1. α-cristobalite SiO₂(101) surface with 4.9 single silanol groups per nm², C atom (in C4H14N3Sn; bonded to 3 H and N; one of 4 alike) of the adsorbed product of the step O-Sn(NMe2)3* + NH3 → O-Sn(NH2)(NMe2)2* + HNMe2 (earlier: Sn(NMe2)4 binds at O-H and loses NMe2 as HNMe2), coverage 0.61 × 10¹⁴ cm⁻²: r2SCAN ΔSCF on r2SCAN+rVV10 geometries (remark: its lab check passed, but had no case like this; the product may have lower forms) C 1s BE (vs. E_vac of the adsorbate-free surface, one-point calibration to experiment) 291.34 eV
2. clean TiN(100), C atom (in C2F3O2; bonded to 2 O and C) of reacted CF3COOH (split into C2F3O2 (on Ti) and H (on N)), coverage 0.86 × 10¹⁴ cm⁻²: r2SCAN ΔSCF on r2SCAN+rVV10 geometries (remark: its lab check passed, but had no case like this; other products may be lower) C 1s core-level binding energy (CLBE, Fermi-level reference, aligned to one measured peak) 287.67 eV
3. bare Ru(0001) surface, C atom (bonded to 3 H and S) of intact adsorbed MeSH, coverage 0.99 × 10¹⁴ cm⁻²: r2SCAN ΔSCF on r2SCAN+rVV10 geometries (remark: its lab check passed, but had no case like this; at best metastable, as a reacted form is lower) C 1s core-level binding energy (CLBE, Fermi-level reference, aligned to one measured peak) 284.97 eV
4. (111)-oriented CoSi₂ with a bare surface ending in the atomic planes Si, Co, Si, C atom (bonded to H and 2 C; one of 2 alike) of intact adsorbed thiophene, coverage 0.91 × 10¹⁴ cm⁻²: r2SCAN ΔSCF on r2SCAN+rVV10 geometries (remark: its lab check passed, but had no case like this) C 1s core-level binding energy (CLBE, Fermi-level reference, aligned to one measured peak) 284.23 eV
5. gaseous 2-dimethylaminoethanol (Hdmae), C atom (bonded to 2 H, O and C), one molecule in free space: PBEsol ΔSCF on r2SCAN+rVV10 geometries C 1s CEBE (vs. vacuum, calibrated to one measured line) 291.97 eV, C 1s BE shift from C with 4 bonded H neighbors in CH₄ vapor 1.13 eV
6. clean monoclinic ZrO₂(1̄11) slab, C atom (in CHO2; bonded to H and 2 O) of reacted HCOOH (split into CHO2 (on Zr) and H (on O)), coverage 0.75 × 10¹⁴ cm⁻²: HSE06 ΔSCF on r2SCAN+rVV10 geometries (remark: its lab check passed, but had no case like this; other products may be lower; less sure, as electrons probably drifted into a level that the hole pulls down) C 1s BE (vs. E_vac of the adsorbate-free surface, one-point calibration to experiment) 294.27 eV
7. hydroxylated β-Ga₂O₃(010) at a terminal OH coverage of 5.8 nm⁻² and a bridging OH coverage of 5.8 nm⁻², C atom (in C9H24HfN3; bonded to 2 H, N and C; one of 3 alike) of the adsorbed product of the step O-H* + Hf(NEtMe)4 → O-Hf(NEtMe)3* + HNEtMe, coverage 0.73 × 10¹⁴ cm⁻²: HSE06 ΔSCF on r2SCAN+rVV10 geometries (remark: its lab check passed, but had no case like this; the product may have lower forms) C 1s BE (vs. E_vac of the adsorbate-free surface, one-point calibration to experiment) 289.89 eV
8. hydroxylated monoclinic HfO2(-111), with 2.3 terminal OH and 2.3 bridging OH per nm², C atom (bonded to O and Co, and to O of the surface) of intact adsorbed CoCp(CO)2, coverage 0.76 per nm²: HSE06 ΔSCF on r2SCAN+rVV10 geometries (remark: its lab check passed, but had no case like this; a bond of the surface opens; less sure, as electrons probably drifted into a level that the hole pulls down) C 1s BE (vs. E_vac of the adsorbate-free surface, one-point calibration to experiment) 292.62 eV